Calculated properties

Within DFT (PBEsol), the (110) surface of Nb2W6Mo3 (space group C2/m) (4.4 Å film) is found to have a surface energy of 3.30 J m⁻².